DFT results

According to r2SCAN+rVV10//rev-vdW-DF2, the reaction Al(CH3)2Cl2* → Al(CH3)2Cl* + Cl* on Al-terminated Al3Ti(110) (remark: this method puts whole depositions too far uphill; an adsorbate has partly split) has an energy of reaction with all species adsorbed separately of 0.12 eV.

According to ωB97M-V//ωB97X-D3(BJ), the gas-phase dissociation MoO2Cl2(NMe3) → MoO2Cl2 + NMe3 (remark: not checked against measurements) has a bond cleavage energy at 0 K of 0.89 eV.

According to r²SCAN, H_i-H_i in monoclinic ZrO2 (ground-state configuration in each charge state) (remark: not checked against measurements) has a lowest principal elastic dipole moment at charge 0 (positive sign: defect expands the lattice) of 3.2 eV, a second-largest principal component of the elastic dipole tensor for charge state 0 (positive if the defect expands the lattice) of 4.2 eV and a largest principal value of the elastic dipole tensor in charge state 0 (positive for lattice expansion) of 6.8 eV.

According to r²SCAN, Al on Zn's site with added H near the interface of amorphous Al2O3 on amorphous InGaZn4O7 (0.1 Å into the amorphous InGaZn4O7 from interface 1) (remark: one site in one model; the passivant doesn't stay bonded at the defect; not checked against measurements) has a binding energy of H relative to a free H atom (positive if bound), charge state +1 before and after binding of 0.10 eV.

According to scalar-relativistic CCSD(T), the isolated neutral I–Ba diatomic system (pair energy minus the sum of the isolated-atom energies, lowest state found) (remark: not checked against measurements) has an interatomic potential at 1.6 Å of 46.44 eV, an interatomic potential at 1.8 Å of 23.38 eV, an interatomic potential at 2 Å of 10.58 eV, an interatomic potential at 2.2 Å of 3.640 eV, an interatomic potential at 2.4 Å of -0.098 eV and an interatomic potential at 2.6 Å of -2.045 eV.

According to r2SCAN+rVV10 with HSE06 band edges, Mg_i in romarchite (SnO) (chemical potentials referenced to the elemental phases) (remark: an unsure finite-size correction; a lower state may be missing; not checked against measurements) has a formation energy with the Fermi level at midgap of 0.86 eV and a lowest-formation-energy charge state at midgap of 2 e.

At the PBEsol ΔSCF on r2SCAN+rVV10 geometries level, a C atom (in C5MoO5; bonded to O and Mo; one of 2 alike) of the adsorbed product of the step Mo(CO)6 → Mo(CO)5* + CO* on pristine Pt(111) (adsorbed at an areal density of 0.94/nm²) (remark: its lab check passed, but had no case like this; the program warned about the relaxation's electronic state; the product may have lower forms) shows a C 1s binding energy (referenced to the Fermi level, calibrated to one measured line) of 285.69 eV.

According to optB88-vdW//rev-vdW-DF2, CF2C(O)CC(CF3)O(ads) → CC(CF3)O(ads) + CF2CO(ads) on Rh(211) (remark: not checked against measurements) has an energy of reaction with all species adsorbed separately of -0.60 eV.

According to HSE, N_i-F_O in monoclinic HfO2 (ground-state configuration in each charge state) (remark: the pair may not be bound; not checked against measurements) has a trap level Et − Ev (+3/+2) of 1.88 eV, a d(ET − EV)/dp, +3/+2 level of -20 meV/GPa and a shift per unit pressure of the (+3/+2) trap depth measured from the conduction band edge, EC − ET of 20 meV/GPa.

According to PBEsol ΔSCF on HSE06 geometries, a Si atom (bonded to 4 Si at 2.36 to 2.52 Å; 3.5 Å from the defect's centre; 8.5 Å into the Si from the interface) at a Si vacancy (charge 0; 6.7 Å into the Si from the interface) in a stack of SiO2/Si(110) stack (remark: atoms' shifts narrowly missed their lab check; one small model of the interface; the frozen core made Si's shifts 12% too large in test molecules) has a Si 2p core-level shift relative to the same atom in the defect-free structure of 0.13 eV, a ΔEB^initial(Si 2p) vs. the same atom without the defect of 0.28 eV and a ΔEB^final(Si 2p), screening term only, vs. the same atom without the defect of -0.15 eV.

According to transition-state theory on r2SCAN+rVV10, the reaction [C2H3O2]* + Hf(OtBu)4 → OtBu* + [C2H3O2]Hf(OtBu)3* (Hf(OtBu)4 = tetrakis(tert-butoxo)hafnium) at a full inhibitor layer of acetic acid (bound by AcOH → C2H3O2* + ½ H2; 7.6 per nm²), less one molecule per cell, on bare Ru(0001) surface (lateral cell area 1.57 nm², under 10 Pa of gas) (remark: not checked against measurements; from a constrained structure, not a true saddle; with estimated vibrations) has a log10 of the first-order pre-exponential factor for reaction of the adsorbed species in s⁻¹ at 250 °C of 11.8 and a log k (base 10, k in s⁻¹) for the surface reaction from the adsorbed state at 250 °C of -33.6.

According to HSE, Re_Ga in ZnInGaO4 (space group R3m, No. 160) (chemical potentials referenced to the elemental phases) (remark: a hybrid suits this metal reservoir poorly; not checked against measurements) has an E_f(q = 0, EF = E_VBM) of 4.21 eV.

According to a collision-limit estimate on PBE0-D3(BJ), the gas-phase reaction Zn(SiH3)Cl → ZnCl + SiH3 (remark: not checked against measurements) has a log10 of an upper bound on the high-pressure rate constant in s⁻¹ at 200 °C of -14.0, a log10 of an upper bound on the high-pressure rate constant in s⁻¹ at 300 °C of -8.5 and a log10 of an upper bound on the high-pressure rate constant in s⁻¹ at 400 °C of -4.6.

At the transition-state theory on PBE0-D3(BJ) level, the gas-phase reaction Sn(OEt)4 + H2S → Sn(OEt)3(SH) + EtOH (remark: not checked against measurements; the barrier from the reactants' complex may be much higher) shows a decadic logarithm of the rate per molecule (s⁻¹) at T = 200 °C with 100 Pa of the co-reactant of 2.5, a decadic logarithm of the rate per molecule (s⁻¹) at T = 300 °C with 100 Pa of the co-reactant of 2.5 and a decadic logarithm of the rate per molecule (s⁻¹) at T = 400 °C with 100 Pa of the co-reactant of 2.4.

According to rev-vdW-DF2//r2SCAN+rVV10, VCl4 adsorbed on α-cristobalite SiO2(101) with 4.9 single silanols per nm² (coverage 0.61 per nm², intact) (remark: the same calculation in r2SCAN+rVV10 missed its lab check) has an adsorption energy (negative if bound) of -0.51 eV.

According to rev-vdW-DF2, the reaction Co(acac)2* → Co(CH3C(O)CHC(CH2)O)(acac)* + H* on Si-terminated CoSi2(111) (acac: acetylacetonate) (remark: this method puts whole depositions too far uphill) has an energy of reaction with all species adsorbed separately of -0.42 eV.

At the ωB97M-V//ωB97X-D3(BJ) level, gaseous Si(allyl)Cl3 (name: (allyl)trichlorosilane) shows a Cl 3p character of the excess-electron orbital in the relaxed anion of 35 %, a Si 3p character of the excess-electron orbital in the relaxed anion of 30 %, a Si 3s character of the excess-electron orbital in the relaxed anion of 25 %, a residual weight of the relaxed anion's extra-electron orbital after projecting out the occupied free-atom shells of 5 % and a r_rms (added-electron orbital, anion at its optimized geometry) of 2.1 Å.

At the r2SCAN+rVV10 level, a C atom (bonded to H, 2 C and Hf; one of 5 alike) of intact adsorbed HfCp(NMe2)3 on pristine Cu(111) (adsorbed at an areal density of 0.67/nm²) shows a d(C–H) of 1.08 Å, a min. C-C bond distance of 1.41 Å, a max. C-C bond distance of 1.42 Å, a d(C–Hf) of 2.55 Å and a Δz above the uppermost heavy atom of the adsorbate-free surface of 5.3 Å.

According to HSE06 (relaxed in HSE06), one Cl atom replacing one O atom in amorphous In-Ga-Zn oxide (In:Ga:Zn atomic ratio 1:3:6) (O site, original bond lengths 1.84 Å (Ga) and 1.99, 2.01, 2.07 Å (Zn)) (remark: a learned potential made the glass; not checked against measurements; one site in one model) has a reaction energy for filling the oxygen vacancy with ½Cl2 (charge state 0 → +1, Fermi level at the CBM, negative if favorable) of -1.98 eV and a reaction energy for filling the oxygen vacancy with ½Cl2 (charge state +2 → +1, Fermi level at the CBM, negative if favorable) of -2.20 eV.

At the transition-state theory on HSE06-D3(BJ)//r2SCAN+rVV10 level, the reaction Ru(tmm)(CO)3 → Ru(tmm)(CO)2* + CO (Ru(tmm)(CO)3 = tricarbonyl(trimethylenemethane)ruthenium) at a full inhibitor layer of bis(dimethylamino)dimethylsilane (bound by SiMe2(NMe2)2 + H* → SiC4H12N* + C2H7N; 1.4 per nm²) on Cu2O(100) with 5.6 bridging OH per 100 Å² (model for the native oxide on copper) (lateral cell area 1.43 nm², under 10 Pa of gas) (remark: not checked against measurements; with estimated vibrations) shows a kB T² d ln k/dT for the reaction from the adsorbed state at 250 °C of 2.02 eV, a log k (base 10, k in s⁻¹) for the surface reaction from the adsorbed state at 250 °C of -7.2, a common logarithm of the rate coefficient for the reverse process (per second) at 250 °C of 9.7 and a log10 of the fraction of impinging molecules that react at 250 °C of -19.0.

At the scalar-relativistic r2SCAN level, an isolated pair of neutral Ag atoms (lowest electronic state found, the interaction energy over the bare nuclei's repulsion) (remark: not checked against measurements) shows a ratio of the interatomic potential to the unscreened nuclear Coulomb repulsion at 1.4 Å of 0.00192, a ratio of the interatomic potential to the unscreened nuclear Coulomb repulsion at 1.5 Å of 0.00131, a ratio of the interatomic potential to the unscreened nuclear Coulomb repulsion at 1.6 Å of 0.000863, a ratio of the interatomic potential to the unscreened nuclear Coulomb repulsion at 1.8 Å of 0.000321, a ratio of the interatomic potential to the unscreened nuclear Coulomb repulsion at 2 Å of 5.35e-05 and a ratio of the interatomic potential to the unscreened nuclear Coulomb repulsion at 2.2 Å of -7.23e-05.

According to r²SCAN, a Ga atom (bonded to 4 O; 3.62 Å from the defect) at an O vacancy (charge +2; the missing O was bonded to 2 In and 1 Ga; nearest metals Ga at 2.0 Å, Ga at 2.4 Å, In at 2.4 Å, In at 3.0 Å and Ga at 3.0 Å) in a-InGaZnO (In:Ga:Zn = 1:3:2) (remark: not checked against measurements; a learned potential made the glass; includes a lasting rearrangement of the glass; without the cell's charged background, about 0.2 eV higher per unit of positive charge; with the core hole its sign may differ) has a ΔEB(Ga 1s, initial state) with respect to the pristine-film Ga average of 0.08 eV and an initial-state Ga 1s core-level shift (CLS) from the same atom's binding energy in the pristine structure of 0.17 eV.

According to r²SCAN, sulfur at the coincidence-lattice interface of ruthenium (0001) with the titanium-terminated (111) face of TiN (substitutional on Ru (1.2 Å from the interface plane, one solute per 1.01 nm²), 16:13 commensurate cells, misorientation 13.9°, TiN strains 0.3% and 0.3%) (remark: not checked against measurements; an idealized interface, with no sites tried inside the TiN) has an impurity segregation energy with respect to the substitutional position in bulk Ru (negative = attractive) of -1.88 eV.

At the r²SCAN level, Mo (space group Im-3m, No. 229) (under (110)[001] shear, all other stress components relaxed) shows an interatomic distance of the Mo-Mo neighbours stretched most by the load at 0% strain in shear of 2.729 Å, an interatomic distance of the Mo-Mo neighbours stretched most by the load at 1.4% strain in shear of 2.747 Å, an interatomic distance of the Mo-Mo neighbours stretched most by the load at 3.5% strain in shear of 2.777 Å, an interatomic distance of the Mo-Mo neighbours stretched most by the load at 7% strain in shear of 2.831 Å, an interatomic distance of the Mo-Mo neighbours stretched most by the load at 10.5% strain in shear of 2.889 Å and an interatomic distance of the Mo-Mo neighbours stretched most by the load at 14% strain in shear of 2.952 Å.